{"formula": "molybdenum dinitride (MoN2)", "sg": "P6_3/mmc", "case": "(10-10)-oriented surface, outermost layer Mo, subsurface 4 N", "xc": "r2SCAN", "direction-averaged surface stress (tensile positive) [N/m]": 2.1}
{"formula": "AgPdAuF6", "sg": "P4_2nm", "case": "(110)-oriented surface, outermost layer F, subsurface 2 F, from the bulk band edges", "xc": "HSE06", "ionization potential [eV]": 7.75}
{"formula": "ZnWO4", "sg": "P2/c", "case": "neutral Zn vacancy, Zn-rich", "xc": "r2SCAN", "defect formation energy without geometry optimisation [eV]": 7.84}
{"formula": "CrMoF6", "sg": "R-3", "case": "(10-14)-oriented surface, outermost layer F, subsurface F and CrMoF2", "xc": "r2SCAN+U", "E − E_VBM of occupied surface states [eV]": 1.34, "surface LUMO depth below the bulk conduction band minimum [eV]": 0.73, "direction-averaged surface stress (tensile positive) [N/m]": -0.3}
{"formula": "antimonselite (antimony(III) selenide)", "case": "Se-site H, Wyckoff 4c, x = 0.37, y = 0.25, z = 0.55, in the chemical potential limit that most favors the defect", "xc": "r2SCAN+rVV10 with HSE06 band edges", "remark": "further charges may be stable", "charge-state +1 formation energy (E_F at the VB maximum) [eV]": 0.84, "charge-state 0 formation energy (E_F at the VB maximum) [eV]": 1.89, "charge-state -1 formation energy (E_F at the VB maximum) [eV]": 2.73}
{"formula": "AgAuTeSe3", "sg": "P2_1/m", "case": "Se-site I, defect at 4f (0.06, 0.01, 0.29), synthesis conditions under which it forms most readily", "xc": "r2SCAN+rVV10 with HSE06 band edges", "remark": "further charges may be stable", "charge-state +1 formation energy (E_F at the VB maximum) [eV]": 1.42, "charge-state 0 formation energy (E_F at the VB maximum) [eV]": 1.62}
{"formula": "zinc-blende GeSi", "case": "Si-site Hf", "xc": "r2SCAN with HSE06 band edges", "(0/+) donor level above the valence band [eV]": 0.15, "(0/+) donor level below the conduction band [eV]": 0.94}
{"formula": "CdZnTe2", "sg": "R3m", "case": "Te-site F, under growth conditions most conducive to the defect, on the 3a site at (0, 0, 0.13)", "xc": "r2SCAN+rVV10 with HSE06 band edges", "charge-state +1 formation energy (E_F at the VB maximum) [eV]": 0.85, "charge-state 0 formation energy (E_F at the VB maximum) [eV]": 2.47, "charge-state -1 formation energy (E_F at the VB maximum) [eV]": 2.98, "charge-state -2 formation energy (E_F at the VB maximum) [eV]": 4.88, "charge-state -3 formation energy (E_F at the VB maximum) [eV]": 6.84}
{"formula": "alpha-silicon nitride", "case": "Mg at an interstitial site", "xc": "r2SCAN with HSE06 band edges", "remark": "further charges may be stable", "(0/2+) transition level above the valence band [eV]": 4.67, "(0/2+) transition level below the conduction band [eV]": 1.46}
{"formula": "HfGe2O6", "sg": "C2/c", "case": "(100) surface, ending in O over Hf, from the bulk band edges", "xc": "HSE06", "ionization potential [eV]": 9.12}
{"formula": "ruthenium oxide (RuO2)", "sg": "Pa-3", "case": "(100)-oriented surface, outermost layer O, subsurface Ru", "xc": "r2SCAN", "shift of the outer O atoms toward the vacuum, relative to the slab midplane [Å]": -0.05}
{"formula": "SrNi2Ge", "sg": "P63/mmc", "case": "(0001) surface, ending in Ni over Ge", "xc": "r2SCAN", "E_vac − E_F [eV]": 4.96}
{"formula": "C22H20CuN4O6", "sg": "P-1", "case": "(001)-oriented surface, outermost layer H (out of CH), subsurface O, H, CN (out of C2N), C, H, C, C (out of C2N), H, C (out of CH) and H", "xc": "r2SCAN+rVV10", "local moment on the copper atoms nearest the surface [Bohr magnetons]": 0.64}
{"formula": "Sr2GeO4", "sg": "Fddd", "case": "interstitial Ge", "xc": "HSE06", "remark": "further charges may be stable", "(2+/4+) transition level above the valence band [eV]": 1.52, "(2+/4+) transition level below the conduction band [eV]": 3.71, "(0/2+) transition level above the valence band [eV]": 3.25, "(0/2+) transition level below the conduction band [eV]": 1.98}
{"formula": "BeAl2SiN4", "sg": "I-42m", "case": "vacancy on the Si sublattice, at the allowed chemical potentials that minimize its formation energy", "xc": "r2SCAN with HSE06 band edges", "charge-state +4 formation energy (E_F at the VB maximum) [eV]": 2.48, "charge-state +3 formation energy (E_F at the VB maximum) [eV]": 3.46, "charge-state +2 formation energy (E_F at the VB maximum) [eV]": 4.65, "charge-state +1 formation energy (E_F at the VB maximum) [eV]": 6.77, "charge-state -1 formation energy (E_F at the VB maximum) [eV]": 10.58, "charge-state -2 formation energy (E_F at the VB maximum) [eV]": 13.93}
{"formula": "cinnabar (mercuric sulfide)", "case": "S-site O", "xc": "r2SCAN+rVV10 with HSE06 band edges", "spectral width of the emission at T = 300 K (h⁺ capture, initial q = -2) [eV]": 0.45}